trigonal PtNi5PdGe4 (P3m1), neutral nickel vacancy (V(Ni)) (next to 6 Ge, 4 Ni and 1 Pt), 33 atoms/cell by HSE06 → density of states within about 0.4 eV of the Fermi energy 0.356 states/eV per atom
rhombohedral Al3Ti (R-3m), neutral antisite aluminum on the titanium sublattice (Al(Ti)), 36 atoms/cell by r²SCAN → density of states within about 0.4 eV of the Fermi energy 0.458 states/eV per atom
CuFeCoGe2 (Pmma), Li substituting for Cu, 12.5% Li by PBEsol → density of states within about 0.4 eV of the Fermi energy 0.654 states/eV per atom
tetragonal PtRb3O4 (I4/mmm), neutral oxygen vacancy (V(O)), 32 atoms/cell by PBEsol → density of states within about 0.4 eV of the Fermi energy 0.775 states/eV per atom
tetragonal ZnTi4Ge7 (I-4m2), neutral antisite germanium on the titanium sublattice (Ge(Ti)) (10-fold site), 48 atoms/cell by r²SCAN → density of states within about 0.4 eV of the Fermi energy 0.399 states/eV per atom
L12 AgPt3, tin incorporated on the silver sublattice (Sn(Ag)), 1 out of 8 by LDA → density of states within about 0.4 eV of the Fermi energy 0.878 states/eV per atom
orthorhombic Al4PtCo2Ru (Cmmm), neutral antisite aluminum on the ruthenium sublattice (Al(Ru)), 32 atoms/cell by HSE06 → density of states within about 0.4 eV of the Fermi energy 0.238 states/eV per atom, spin polarisation of the electronic states near the Fermi level 6.99 %, net spin magnetic moment per cell 5.288 μB, largest single-site spin moment (m_max) 1.151 μB
Ti3Pt (Pm-3n), Re substituting for Ti, 1 in 24 by LDA → density of states within about 0.4 eV of the Fermi energy 1.151 states/eV per atom
cubic Ag3SbO4 (P-43n) by r²SCAN → density of states within about 0.4 eV of the Fermi energy 0.387 states/eV per atom
PtPd9Sn2 (P4/mmm), Cd substituting for Sn, 1 in 4 by OFR2 → density of states within about 0.4 eV of the Fermi energy 0.974 states/eV per atom
tetragonal AlCuNi2 (I-4m2), gold incorporated on the nickel sublattice (Au(Ni)) (site 1 of 2), 1 out of 16 by PBEsol → density of states within about 0.4 eV of the Fermi energy 0.665 states/eV per atom
trigonal Al2Ir (P31m), tin incorporated on the aluminum sublattice (Sn(Al)) (13-fold site), 1 out of 36 by HSE06 → density of states within about 0.4 eV of the Fermi energy 0.181 states/eV per atom